DFT results

| crystal | symmetry | case | experiment | method | remark | result |
|---|---|---|---|---|---|---|
| Mn2SiB | Pmn21 | on the lattice of Mn2GaB | - | PBEsol | - | magnetization M 0.85 μB per atom |
| Mg7PbSe6Te2 | No. 38 | -2.4% uniaxial strain along [001] | - | PBEsol | - | calculated smallest direct gap 1.950 eV |
| HfTaO4 | No. 14 | - | - | PBE | - | mean distance between the tantalum site and the 6 closest atoms 2.051 Å |
| HfSnSeS3 | - | isolated sheet, -1.6% uniaxial strain in its plane, at right angles to a shortest lattice vector | - | HSE06 | - | calculated smallest direct gap 0.947 eV |
| NaNbO2S | No. 123 | - | - | BLYP | doubtful | conduction-band effective mass 0.24 m_0 |
| NbWN2Br2 | No. 187 | - | - | PET-OMat-S (machine-learned potential) | - | enthalpy of formation 0.16 eV per atom |
| Nb2V2CN3 | No. 44 | -3% uniaxial strain along [001] | - | PBEsol | - | V/N 9.6 Å3/atom |
| Ba2TiSnO6 | No. 123 | -2.4% biaxial strain in the (100) plane | - | r²SCAN | doubtful | conduction-band effective mass 0.72 m_0 |
| K2PbAs2 | Ibam | - | - | r²SCAN | - | min. optical phonon freq. at Γ (imag. as negative) 32.46 cm⁻¹ |
| RuZr2N3 | No. 164 | on the lattice of TiZr2N3 | - | PBE | - | electronic density of states near the Fermi level (within about 0.2 eV) 0.364 states/eV per atom |
| BaHgPb | No. 12 | +4.5% biaxial strain in the (001) plane, other dimensions held | - | PBEsol | doubtful | electronic density of states near the Fermi level (within about 0.2 eV) 0.293 states/eV per atom |
| Bi3Sb | No. 160 | +1.5% biaxial strain in the (0001) plane | - | PET-OMAD-S (machine-learned potential) | - | E_strained − E_unstrained 3.079 meV/atom; half-trace of the in-plane stress tensor (compression negative) 0.965 GPa |
| PtCoPd | No. 107 | - | - | LDA | - | magnetization M 0.88 μB per atom |
| Mg2CoBiO6 | Cmcm | - | - | PBE+U | - | V/N 13.2 Å3/atom |
| Ba2OTe | No. 156 | - | - | SevenNet-0 (machine-learned potential) | without LO-TO splitting | ω_max(Γ) 279 cm⁻¹ |
| ordered Ge0.4Si0.6 | No. 166 | - | - | PBE | - | unit cell dimension a 3.943 Å; unit cell dimension c 48.29 Å; volumetric mass density 3.518 g/cm^3; mean nearest-neighbour (NN) spacing 2.401 Å; shortest Si–neighbor distance in the first coordination shell 2.372 Å; longest Si–X distance (X = first-shell neighbor) 2.423 Å |
| BP | R-3m | - | BP (F-43m): Debye temperature = 985 K | PBEsol | - | θ_D^el 1040 K |
| TiTa | R-3m | - | - | SCAN | doubtful: it includes the strain energy of another functional's geometry | ΔE (vs. P-6m2 phase) -11.80 meV/atom |
| BaPbZr2O6 | No. 8 | - | - | SevenNet-l3i5 (machine-learned potential) | - | min. optical phonon freq. at Γ (imag. as negative) -36.31 cm⁻¹ |
| hcp Pb | - | - | bulk modulus = 46.63 GPa (hcp, high-pressure phase, extrapolated to zero pressure, diamond anvil XRD) | PBEsol | - | bulk modulus 47 GPa |
| Ga3Al4PAs6 | No. 8 | +2% biaxial strain in the (100) plane, other dimensions held | - | WC | - | calculated E_gap 0.75 eV |
| ordered K0.8Na0.2Cl | No. 12 | +1% biaxial strain in the (001) plane | - | PBE | - | unit cell dimension a 14.76 Å; b 4.435 Å; unit cell dimension c 10.74 Å; volumetric mass density 1.939 g/cm^3; mean nearest-neighbour (NN) spacing 3.055 Å; shortest K–neighbor distance in the first coordination shell 3.112 Å |
| Cd8Se3Te5 | Pm | Pm order with 33% unlike pairs | - | r²SCAN | - | V/N 32.8 Å3/atom |
| TaVS5 | No. 6 | at 0.5 GPa | - | PBE | - | unit cell dimension a 4.613 Å; b 4.404 Å; unit cell dimension c 7.504 Å; volumetric mass density 4.278 g/cm^3; mean nearest-neighbour (NN) spacing 2.315 Å; shortest S–neighbor distance in the first coordination shell 2.215 Å |